formula; space group; case; functional; remark; result
Ba3ScAlO6 (barium scandium aluminum oxide); No. 65; -; DFT (r2SCAN); -; "hole eff. mass (directional harmonic avg.) 1.329 m₀; energy per atom referenced to the Cmcm atomic arrangement 2.462 meV per atom"
intermetallic LiTiPtGa; No. 216; in the LiZrPtGa lattice; DFT (LDA); doubtful; hole eff. mass (directional harmonic avg.) 1.095 m₀
H1 La2 Li1 O3; No. 71; -; DFT (r2SCAN); -; hole eff. mass (directional harmonic avg.) 0.973 m₀
Cd3Hg2S5 (cadmium mercury sulfide); No. 44; -; BEEF-vdW; -; "hole eff. mass (directional harmonic avg.) 0.173 m₀; arithmetic mean of the Voigt and Reuss shear moduli 13.98 GPa; E_Hill 38.23 GPa; VRH Poisson's ratio 0.367; longitudinal sound speed in the polycrystalline material 3.479 km s⁻¹"
HgI (mercury iodide); No. 139; -; rev-vdW-DF2; -; hole eff. mass (directional harmonic avg.) 0.514 m₀
C2H7N3O2; P-1; at 2 GPa; rVV10; doubtful: two programs disagree under rVV10; hole eff. mass (directional harmonic avg.) 3.042 m₀
NaCu2VSe4 (sodium copper vanadium selenide); No. 111; -; DFT (r2SCAN); doubtful; hole eff. mass (directional harmonic avg.) 0.694 m₀
NaHg2GaS4 (sodium mercury gallium sulfide); No. 121; +1.5% (001) biaxial strain; SOGGA; -; "hole eff. mass (directional harmonic avg.) 0.310 m₀; total energy per atom referenced to zero strain 1.197 meV per atom; mean biaxial stress (tension positive) 0.539 GPa"
Ag1 F2 H1; No. 194; +1.6% (0001) biaxial strain; DFT (r2SCAN); doubtful; hole eff. mass (directional harmonic avg.) 5.185 m₀
Ge2 I6 Sr1; No. 12; -1% (001) biaxial strain; r2SCAN+rVV10; doubtful; hole eff. mass (directional harmonic avg.) 1.032 m₀
K2LiAlH6 (potassium lithium aluminum hydride); No. 225; -; TASK; -; "hole eff. mass (directional harmonic avg.) 0.781 m₀; median optical transition energy 9.436 eV"
Al1 B2 Lu1 O6; No. 148; -; DFT (r2SCAN); doubtful; hole eff. mass (directional harmonic avg.) 2.280 m₀
Ruddlesden–Popper Sr3Ti2O7; No. 139; -4.5% (110) biaxial strain; DFT (r2SCAN); -; "hole eff. mass (directional harmonic avg.) 1.408 m₀; total energy per atom referenced to zero strain 60.17 meV per atom; mean biaxial stress (tension positive) -17.54 GPa"
SrMnF6 (strontium manganese fluoride); No. 149; -; WC; doubtful; hole eff. mass (directional harmonic avg.) 6.296 m₀
LuF3 (lutetium fluoride); No. 59; -; mTASK; doubtful; hole eff. mass (directional harmonic avg.) 1.997 m₀
Hg1 Pb5 Se3 Te3; No. 156; -; DFT-PBEsol; -; hole eff. mass (directional harmonic avg.) 0.349 m₀
Cl3 Ge1; No. 148; -; r2SCAN+D3(BJ); doubtful; hole eff. mass (directional harmonic avg.) 2.400 m₀
Na5FCl4; I4/mmm; -; DFT (r2SCAN); -; hole eff. mass (directional harmonic avg.) 2.020 m₀
ZnNbVO6 (zinc niobium vanadium oxide); No. 8; +1% strain applied along the [100] axis; DFT (r2SCAN); -; "hole eff. mass (directional harmonic avg.) 1.609 m₀; total energy per atom referenced to zero strain 0.411 meV per atom; uniaxial stress (tension positive) 1.320 GPa"
Al1 As2 In6 P5; No. 8; -; DFT-PBEsol; -; hole eff. mass (directional harmonic avg.) 0.116 m₀
Br4 Nb1 O1 Tl1; No. 5; -; DFT (LDA); -; hole eff. mass (directional harmonic avg.) 0.562 m₀
Cs2TlAlCl6 (cesium thallium aluminum chloride); No. 225; +0.75% (111) biaxial strain; DFT (r2SCAN); -; "hole eff. mass (directional harmonic avg.) 1.361 m₀; total energy per atom referenced to zero strain 0.166 meV per atom; mean biaxial stress (tension positive) 0.188 GPa"
Cd3Zn3Se5Te; P3m1; -0.8% biaxial strain in the (0001) plane; WC; -; hole eff. mass (directional harmonic avg.) 0.235 m₀
Al4 As3 In1 P2; No. 44; in the InGa4P2As3 lattice; OFR2; -; hole eff. mass (directional harmonic avg.) 0.392 m₀